## HfTi2FeOs2Al6 in Imm2
MACE-MPA-0 (machine-learned potential) results
shear modulus (Hill average): 40.99 GPa
Young's modulus (Hill average): 114.1 GPa
highest zone-centre vibration of the computed cell: 387.3 cm⁻¹
energy of mixing from HfTi2Os3Al6 and HfTi2Fe3Al6 in the Imm2 structure: -18.43 meV/atom
Poisson's ratio (Hill average): 0.392
longitudinal speed of sound in a polycrystal: 5.325 km/s

## antifluorite Na2Se in Fm-3m
PET-OMAD-S (machine-learned potential) results
shear modulus (Hill average): 13.85 GPa
Young's modulus (Hill average): 34.69 GPa
elastic constant C11: 42.26 GPa
elastic constant C12: 13.82 GPa
elastic constant C44: 13.62 GPa
highest zone-centre vibration of the computed cell: 217.7 cm⁻¹

## Bi2Se2Te in Immm
PBEsol results
shear modulus (Hill average): 13.47 GPa
Young's modulus (Hill average): 33.99 GPa
Poisson's ratio (Hill average): 0.261
longitudinal speed of sound in a polycrystal: 2.440 km/s
transverse speed of sound in a polycrystal: 1.387 km/s

## TiPtSi in P-62m
PBEsol results
shear modulus (Hill average): 100.7 GPa
Young's modulus (Hill average): 259.5 GPa
elastic constant C11: 348.4 GPa
elastic constant C12: 145.7 GPa
elastic constant C13: 143.2 GPa
elastic constant C33: 289.4 GPa

## Ca4H5F3 in P-43m
PET-OMAD-S (machine-learned potential) results
shear modulus (Hill average): 32.42 GPa
Young's modulus (Hill average): 83.61 GPa
highest zone-centre vibration of the computed cell: 986.2 cm⁻¹
energy of mixing from CaF2 and CaH2 in the Fm-3m structure: 12.90 meV/atom
Poisson's ratio (Hill average): 0.289
longitudinal speed of sound in a polycrystal: 6.810 km/s

## Gd6As2PSb3 in C2/m
MACE-MPA-0 (machine-learned potential) results
shear modulus (Hill average): 40.96 GPa
Young's modulus (Hill average): 101.9 GPa
Poisson's ratio (Hill average): 0.244
longitudinal speed of sound in a polycrystal: 4.032 km/s
transverse speed of sound in a polycrystal: 2.347 km/s
elastic Debye temperature: 256.1 K

## Nb2Os in P-3m1
MACE-MPA-0 (machine-learned potential) results
shear modulus (Hill average): 81.98 GPa
Young's modulus (Hill average): 223.7 GPa
elastic constant C11: 393.6 GPa
elastic constant C12: 234.6 GPa
elastic constant C13: 220.6 GPa
elastic constant C33: 341.4 GPa

## KLaSrF6 in P3
PET-MAD-S 1.6 (machine-learned potential) results
remark: doubtful
shear modulus (Hill average): 31.33 GPa
Young's modulus (Hill average): 81.78 GPa
elastic constant C11: 107.5 GPa
elastic constant C12: 50.66 GPa
elastic constant C13: 46.58 GPa
elastic constant C33: 127.9 GPa